DFT results

Calculations on Sr2PtH4 (I4/mmm) with DD-r2SCANH with spin-orbit coupling yield an E_g^dir − E_g (DD-r2SCANH) of 0.31 eV.
Calculations on RbBi₂F₇ (No. 164) with DD-r2SCANH with spin-orbit coupling yield an E_g^dir − E_g (DD-r2SCANH) of 0.26 eV.
Calculations on Cs₂LiAsO₄ (No. 36) with DD-r2SCANH with spin-orbit coupling yield an E_g^dir − E_g (DD-r2SCANH) of 0.01 eV.
With DD-r2SCANH with spin-orbit coupling, we obtain for CaLuAgTe₃ (No. 160) an E_g^dir − E_g (DD-r2SCANH) of 0.94 eV.
With DD-r2SCANH with spin-orbit coupling, we obtain for SrBiO₂I (No. 63) an E_g^dir − E_g (DD-r2SCANH) of 0.28 eV.
With DD-r2SCANH with spin-orbit coupling, we obtain for calcium orthotellurate (No. 148) an E_g^dir − E_g (DD-r2SCANH) of 0.31 eV.
Calculations on Na2MgC4 (I-42d) with DD-r2SCANH yield an E_g^dir − E_g (DD-r2SCANH) of 0.00 eV.
Calculations on AlSiO2(PO4) (I222) with DD-r2SCANH yield an E_g^dir − E_g (DD-r2SCANH) of 0.10 eV.
Calculations on CsTlSnBr₆ (No. 216) with DD-r2SCANH with spin-orbit coupling yield an E_g^dir − E_g (DD-r2SCANH) of 0.00 eV.
With DD-r2SCANH, we obtain for Be₂AlF₇ (No. 148) an E_g^dir − E_g (DD-r2SCANH) of 0.19 eV.
Calculations on rock-salt rubidium iodide (No. 225) with DD-r2SCANH with spin-orbit coupling yield an E_g^dir − E_g (DD-r2SCANH) of 0.00 eV.
Calculations on ordered CsCaBr₀.₅Cl₂.₅ (No. 97) with DD-r2SCANH with spin-orbit coupling yield an E_g^dir − E_g (DD-r2SCANH) of 0.00 eV.